{"compound": "lone Sn adatom on stepped Cu(111) at the B step (triangular microfacet)", "method": "transition-state theory on PBEsol with r2SCAN+rVV10's prefactor", "remark": "the same calculation in r2SCAN+rVV10 missed its lab check on barriers; the prefactor is assumed, and may be tenfold off", "rate per path of descending the step by exchange (25 °C) [s⁻¹]": 2.6e+10, "rate per path of descending the step by exchange (100 °C) [s⁻¹]": 5.5e+10}
{"compound": "Nb monomer at an A step (square microfacet) on Re(0001)", "method": "transition-state theory on PBEsol with r2SCAN+rVV10's prefactor", "remark": "the same calculation in r2SCAN+rVV10 missed its lab check on barriers; the prefactor is assumed, and may be tenfold off", "rate per path of descending the step by exchange (25 °C) [s⁻¹]": 180, "rate per path of descending the step by exchange (100 °C) [s⁻¹]": 19000, "rate per path of descending the step by exchange (250 °C) [s⁻¹]": 4.1e+06, "rate per path of descending the step by exchange (400 °C) [s⁻¹]": 8e+07}
{"compound": "lone Cu adatom on stepped Mg(0001) at the B step (triangular microfacet)", "method": "transition-state theory on r2SCAN+rVV10", "remark": "this method missed its lab check on barriers; the adatom is metastable, as it's lower once it enters or rearranges the surface; the prefactor is assumed, and may be tenfold off; only a scale, as the barrier is under 3 kT", "rate per path of descending the step by exchange (25 °C) [s⁻¹]": 1.9e+12, "rate per path of descending the step by exchange (100 °C) [s⁻¹]": 1.9e+12, "rate per path of descending the step by exchange (250 °C) [s⁻¹]": 2e+12, "rate per path of descending the step by exchange (400 °C) [s⁻¹]": 2e+12}
{"compound": "Nb monomer at an A step (square microfacet) on Al(111)", "method": "transition-state theory on RPBE with r2SCAN+rVV10's prefactor", "remark": "the same calculation in r2SCAN+rVV10 missed its lab check on barriers; the adatom is metastable, as it's lower once it enters or rearranges the surface; functionals disagree on its spin; the prefactor is assumed, and may be tenfold off; only a scale, as the barrier is under 3 kT", "rate per path of descending the step by exchange (25 °C) [s⁻¹]": 3.9e+11, "rate per path of descending the step by exchange (100 °C) [s⁻¹]": 5.6e+11, "rate per path of descending the step by exchange (250 °C) [s⁻¹]": 8.5e+11, "rate per path of descending the step by exchange (400 °C) [s⁻¹]": 1.1e+12}
{"compound": "Pt monomer at an A step (square microfacet) on Zr(0001)", "method": "transition-state theory on r2SCAN+rVV10 with PBEsol's prefactor", "remark": "this method missed its lab check on barriers; the slab's magnetism may be an artefact; the prefactor is assumed, and may be tenfold off", "rate per path of descending the step by exchange (25 °C) [s⁻¹]": 5.4e+06, "rate per path of descending the step by exchange (100 °C) [s⁻¹]": 7.2e+07, "rate per path of descending the step by exchange (250 °C) [s⁻¹]": 1.4e+09, "rate per path of descending the step by exchange (400 °C) [s⁻¹]": 7.2e+09}
{"compound": "Pd adatom at a close-packed Pt(100) step", "method": "transition-state theory on PBEsol with r2SCAN+rVV10's prefactor", "remark": "the same calculation in r2SCAN+rVV10 missed its lab check on barriers; the prefactor is assumed, and may be tenfold off", "rate per path of descending the step by exchange (25 °C) [s⁻¹]": 4.5e-10, "rate per path of descending the step by exchange (100 °C) [s⁻¹]": 1.1e-05, "rate per path of descending the step by exchange (250 °C) [s⁻¹]": 1.0, "rate per path of descending the step by exchange (400 °C) [s⁻¹]": 610}
{"compound": "Ti adatom at a close-packed W(110) step", "method": "transition-state theory on PBEsol with r2SCAN+rVV10's prefactor", "remark": "the same calculation in r2SCAN+rVV10 missed its lab check on barriers; the prefactor is assumed, and may be tenfold off", "rate per path of descending the step by exchange (25 °C) [s⁻¹]": 3.3e-14, "rate per path of descending the step by exchange (100 °C) [s⁻¹]": 5.5e-09, "rate per path of descending the step by exchange (250 °C) [s⁻¹]": 0.0049, "rate per path of descending the step by exchange (400 °C) [s⁻¹]": 9.8}
{"compound": "Mn adatom at a close-packed Rh(100) step", "method": "transition-state theory on RPBE with PBEsol's prefactor", "remark": "the same calculation in r2SCAN+rVV10 missed its lab check on barriers; the prefactor is assumed, and may be tenfold off", "rate per path of descending the step by exchange (25 °C) [s⁻¹]": 1.1e-05, "rate per path of descending the step by exchange (100 °C) [s⁻¹]": 0.036, "rate per path of descending the step by exchange (250 °C) [s⁻¹]": 370, "rate per path of descending the step by exchange (400 °C) [s⁻¹]": 62000}
{"compound": "lone Rh adatom on stepped Ru(0001) at the B step (triangular microfacet)", "method": "transition-state theory on RPBE with PBEsol's prefactor", "remark": "the same calculation in r2SCAN+rVV10 missed its lab check on barriers; the prefactor is assumed, and may be tenfold off", "rate per path of descending the step by exchange (400 °C) [s⁻¹]": 1.1e+07}
{"compound": "lone Ni adatom on stepped Ag(111) at the B step (triangular microfacet)", "method": "transition-state theory on RPBE with r2SCAN+rVV10's prefactor", "remark": "the same calculation in r2SCAN+rVV10 missed its lab check on barriers; the prefactor is assumed, and may be tenfold off; only a scale, as the barrier is under 3 kT", "rate per path of descending the step by exchange (25 °C) [s⁻¹]": 3.9e+11, "rate per path of descending the step by exchange (100 °C) [s⁻¹]": 5.5e+11, "rate per path of descending the step by exchange (250 °C) [s⁻¹]": 8.1e+11, "rate per path of descending the step by exchange (400 °C) [s⁻¹]": 1e+12}
{"compound": "Mo adatom at a close-packed Nb(110) step", "method": "transition-state theory on r2SCAN+rVV10 with PBEsol's prefactor", "remark": "this method missed its lab check on barriers; the adatom is metastable, as it's lower once it enters or rearranges the surface; the slab's magnetism may be an artefact; the prefactor is assumed, and may be tenfold off", "rate per path of descending the step by exchange (25 °C) [s⁻¹]": 2.2e+09, "rate per path of descending the step by exchange (100 °C) [s⁻¹]": 8.3e+09, "rate per path of descending the step by exchange (250 °C) [s⁻¹]": 3.8e+10}
{"compound": "single Mo adatom at a B step (with a triangular microfacet) of fcc Co(111)", "method": "transition-state theory on r2SCAN+rVV10 with RPBE's prefactor", "remark": "this method missed its lab check on barriers; the adatom is metastable, as it's lower once it enters or rearranges the surface; functionals disagree on its spin; the prefactor is assumed, and may be tenfold off", "rate per path of descending the step by exchange (25 °C) [s⁻¹]": 2e+10, "rate per path of descending the step by exchange (100 °C) [s⁻¹]": 5.4e+10}
{"compound": "lone Co adatom on stepped Pd(111) at the B step (triangular microfacet)", "method": "transition-state theory on r2SCAN+rVV10 with PBEsol's prefactor", "remark": "this method missed its lab check on barriers; the adatom is metastable, as it's lower once it enters or rearranges the surface; the slab's magnetism may be an artefact; the prefactor is assumed, and may be tenfold off; only a scale, as the barrier is under 3 kT", "rate per path of descending the step by exchange (400 °C) [s⁻¹]": 1.7e+11}
{"compound": "a single Hf adatom at a close-packed step of Ta(110)", "method": "transition-state theory on RPBE with PBEsol's prefactor", "remark": "the same calculation in r2SCAN+rVV10 missed its lab check on barriers; the prefactor is assumed, and may be tenfold off", "rate per path of descending the step by exchange (25 °C) [s⁻¹]": 1500, "rate per path of descending the step by exchange (100 °C) [s⁻¹]": 94000, "rate per path of descending the step by exchange (250 °C) [s⁻¹]": 1.1e+07, "rate per path of descending the step by exchange (400 °C) [s⁻¹]": 1.5e+08}
{"compound": "lone Ti adatom on stepped Ir(111) at the B step (triangular microfacet)", "method": "transition-state theory on r2SCAN+rVV10", "remark": "this method missed its lab check on barriers; the program warned about an electronic state; the prefactor is assumed, and may be tenfold off", "rate per path of descending the step by exchange (25 °C) [s⁻¹]": 1.9, "rate per path of descending the step by exchange (100 °C) [s⁻¹]": 560, "rate per path of descending the step by exchange (250 °C) [s⁻¹]": 360000, "rate per path of descending the step by exchange (400 °C) [s⁻¹]": 1.3e+07}
{"compound": "Sb monomer at an A step (square microfacet) on Hf(0001)", "method": "transition-state theory on r2SCAN+rVV10 with PBEsol's prefactor", "remark": "this method missed its lab check on barriers; the program warned about an electronic state; the slab's magnetism may be an artefact; the prefactor is assumed, and may be tenfold off", "rate per path of descending the step by exchange (25 °C) [s⁻¹]": 130000, "rate per path of descending the step by exchange (100 °C) [s⁻¹]": 3.4e+06, "rate per path of descending the step by exchange (250 °C) [s⁻¹]": 1.4e+08, "rate per path of descending the step by exchange (400 °C) [s⁻¹]": 1e+09}